First-principles data

Task: estimate the r²SCAN, with faces that a learned potential relaxed and DFT didn't result for InO4Sb (P4/m).
Answer: E_form of a 5 nm particle from MLFF-relaxed slabs not re-relaxed in DFT -1.503 eV per atom

Q: What does r²SCAN, with faces that a learned potential relaxed and DFT didn't give for C2InS2Ta3 (R-3m)?
A: The E_form of a 5 nm particle from MLFF-relaxed slabs not re-relaxed in DFT is -0.670 eV per atom.

Q: What does PBEsol, with faces that a learned potential relaxed and DFT didn't give for NaMg3InTe5 (P213)?
A: The E_form of a 5 nm particle from MLFF-relaxed slabs not re-relaxed in DFT is -0.586 eV per atom.

Q: What does r²SCAN+U, with faces that a learned potential relaxed and DFT didn't give for Ba4F2Fe3GaLa2O12 (Pmma)?
A: The E_form of a 5 nm particle from MLFF-relaxed slabs not re-relaxed in DFT is -2.791 eV per atom.

Q: What does r²SCAN, with faces that a learned potential relaxed and DFT didn't give for CsHf3N4 (cesium hafnium nitride) (P6_3/mmc)?
A: The E_form of a 5 nm particle from MLFF-relaxed slabs not re-relaxed in DFT is -1.451 eV per atom.

Q: What does r²SCAN, with faces that a learned potential relaxed and DFT didn't give for Sr3AlHO4 (I4/mcm) (face: (0 0 1))?
A: The E_form of a 5 nm particle from MLFF-relaxed slabs not re-relaxed in DFT is -2.642 eV per atom.

Q: What does PBEsol, with faces that a learned potential relaxed and DFT didn't give for rooseveltite (AsBiO4)?
A: The E_form of a 5 nm particle from MLFF-relaxed slabs not re-relaxed in DFT is -1.302 eV per atom.

Task: estimate the r²SCAN+U, with faces that a learned potential relaxed and DFT didn't result for Li3CuF6 (lithium copper fluoride) (Ia-3).
Answer: E_form of a 5 nm particle from MLFF-relaxed slabs not re-relaxed in DFT -2.518 eV per atom

Task: estimate the r²SCAN, with faces that a learned potential relaxed and DFT didn't result for Sc4Zr4In intermetallic (I4/mmm) (face: (0 0 1)).
Answer: E_form of a 5 nm particle from MLFF-relaxed slabs not re-relaxed in DFT 0.226 eV per atom

Q: What does r²SCAN, with faces that a learned potential relaxed and DFT didn't give for Bi2Zr6O15 (bismuth zirconium oxide) (P2_1) (face: (4 1 -1))?
A: The E_form of a 5 nm particle from MLFF-relaxed slabs not re-relaxed in DFT is -3.050 eV per atom.

Task: estimate the r²SCAN+rVV10, with faces that a learned potential relaxed and DFT didn't result for CsY3Zr5N9 (P3m1) (face: (0 1 6)).
Answer: E_form of a 5 nm particle from MLFF-relaxed slabs not re-relaxed in DFT -1.752 eV per atom

Task: estimate the r²SCAN, with faces that a learned potential relaxed and DFT didn't result for LiTiSi (lithium titanium silicide) (P6_3/mmc) (face: (0 0 1)).
Answer: E_form of a 5 nm particle from MLFF-relaxed slabs not re-relaxed in DFT -0.231 eV per atom

Task: estimate the r²SCAN, with faces that a learned potential relaxed and DFT didn't result for Y3Zr3AuBi2 intermetallic (P-62m) (face: (0 0 1)).
Answer: E_form of a 5 nm particle from MLFF-relaxed slabs not re-relaxed in DFT -0.321 eV per atom

Q: What does PBEsol, with faces that a learned potential relaxed and DFT didn't give for Pt4HgCdB2 (platinum mercury cadmium boride) (I-42m) (face: (0 0 1))?
A: The E_form of a 5 nm particle from MLFF-relaxed slabs not re-relaxed in DFT is 0.025 eV per atom.

Task: estimate the r²SCAN+U+rVV10, with faces that a learned potential relaxed and DFT didn't result for Ba3Br2Fe2O5 (I2_13).
Answer: E_form of a 5 nm particle from MLFF-relaxed slabs not re-relaxed in DFT -2.330 eV per atom

Q: What does r²SCAN+rVV10, with faces that a learned potential relaxed and DFT didn't give for Nd3Zn2Cl2 (I4/mmm)?
A: The E_form of a 5 nm particle from MLFF-relaxed slabs not re-relaxed in DFT is -1.059 eV per atom.